{"compound": "HfSiO4", "space_group": "I41/amd", "system": "K substituting for Hf, 1 in 8", "method": "DFT-PBEsol", "a [Å]": 6.662, "c-axis lattice parameter [Å]": 6.029, "avg. dopant–NN distance (8 neighbors) [Å]": 2.458, "change in cell volume per atom [%]": 3.540}
{"compound": "Ag9In2Ga", "space_group": "P4/mmm", "method": "HISS", "electronic density of states near the Fermi level (within about 0.4 eV) [states/eV per atom]": 0.274}
{"compound": "tantalum(IV) sulfide", "space_group": "R-3m", "system": "Mn_Ta, 1 in every 8 substituted", "method": "DFT-PBEsol", "electronic density of states near the Fermi level (within about 0.4 eV) [states/eV per atom]": 0.458, "spin polarization near E_F [%]": 6.10, "maximum site-projected spin moment [μ_B]": 3.726}
{"compound": "strontium zincate", "space_group": "P3_121", "system": "(10-10) face, film 16.3 angstroms in thickness", "method": "HISS", "ionization energy [eV]": 5.69}
{"compound": "Mo4NiCuAl10", "space_group": "Pmmm", "system": "neutral Mo vacancy (site 2 of 3), 32-atom cell", "method": "DFT-HSE06", "electronic density of states near the Fermi level (within about 0.4 eV) [states/eV per atom]": 0.190}
{"compound": "ZrTiFe2H2", "space_group": "C2/m", "method": "DFT-HSE06", "calculated bandgap energy [eV]": 0.00}
{"compound": "Sc3NiZn2", "space_group": "Cmmm", "system": "(010) face, film 6.9 angstroms in thickness", "method": "DFT-PBEsol", "γ_surf [J m-2]": 1.57}
{"compound": "UCuGe", "space_group": "P-6m2", "system": "(11-20) face, film 6.1 angstroms in thickness", "method": "DFT-HSE06", "calculated bandgap energy [eV]": 0.00}
{"compound": "rock salt chromium mononitride", "system": "(001) face, film 18.2 angstroms in thickness", "method": "DFT (LDA)", "remark": "not the ground state", "calculated bandgap energy [eV]": 0.00}
{"compound": "La2NiAu2", "space_group": "C2/m", "method": "DFT-r2SCAN", "V/N [A^3/atom]": 24.2}
{"compound": "MnFe2Al", "space_group": "I4/mmm", "system": "Sn substituting for Mn, 1 in 8", "method": "DFT-PBEsol", "substitution energy [eV]": 0.96}
{"compound": "Sr2CaMgCu4P4", "space_group": "C2/m", "method": "DFT-HSE06", "remark": "doubtful: it includes the strain energy of another functional's geometry", "ΔH_f [eV/atom]": -0.81}
{"compound": "Mg2GaGe", "space_group": "P2_1/m", "system": "(010) face, film 4.0 angstroms in thickness", "method": "DFT-PBEsol", "electronic density of states near the Fermi level (within about 0.2 eV) [states/eV per atom]": 0.199}
{"compound": "SrZnB2O5", "space_group": "C2", "system": "v_B[0], 27-atom supercell", "method": "DFT-HSE06", "calculated energy separation between the highest filled and lowest empty states [eV]": 2.587, "net spin magnetisation per cell [μ_B]": 1, "maximum site-projected spin moment [μ_B]": 0.515}
{"compound": "Fe5Ge3", "space_group": "P6_3/mcm", "system": "Co_Fe (8-fold site), 1 in every 20 substituted", "method": "DFT-PBEsol", "substitution energy [eV]": -0.08}
{"compound": "La3V2N6", "space_group": "I4/mmm", "system": "(101) face, film 7.6 angstroms in thickness", "method": "PET-MAD-S 1.6 (machine-learned potential)", "γ_surf [J m-2]": 1.23}
{"compound": "Ba3AuAg3", "space_group": "C2/m", "method": "r2SCAN+SOC", "remark": "doubtful: it includes the strain energy of another functional's geometry", "ΔH_f [eV/atom]": -0.40}
{"compound": "Y2RuNi3Ga4", "space_group": "P-4m2", "system": "Al_Ga (site 2 of 3), 1 in every 16 substituted", "method": "DFT-r2SCAN", "electronic density of states near the Fermi level (within about 0.4 eV) [states/eV per atom]": 0.554}
{"compound": "BaAg2BSe4", "space_group": "I-42m", "system": "(100) face, film 6.8 angstroms in thickness", "method": "HISS", "work function [eV]": 5.66}
{"compound": "MgTi2Pt2", "space_group": "P4/mbm", "system": "(100) face, film 11.3 angstroms in thickness", "method": "DFT-r2SCAN", "γ_surf [J m-2]": 2.26}
{"compound": "Pd2Zn3Al2", "space_group": "C2/m", "method": "DFT-PBEsol", "electronic density of states near the Fermi level (within about 0.2 eV) [states/eV per atom]": 0.190}
{"compound": "MgCdSTe", "space_group": "Pmm2", "system": "Se_Te, 1 in every 8 substituted", "method": "DFT-HSE06", "calculated widest DOS gap near the Fermi level E_F [eV]": 1.925, "calculated energy separation between the highest filled and lowest empty states [eV]": 1.925}
{"compound": "SrCa2PdAl3Ge2", "space_group": "Amm2", "method": "DFT-r2SCAN", "V/N [A^3/atom]": 21.3}
{"compound": "TiZr2TaSe8", "space_group": "P2/m", "method": "DFT (LDA)", "electronic density of states near the Fermi level (within about 0.4 eV) [states/eV per atom]": 0.409}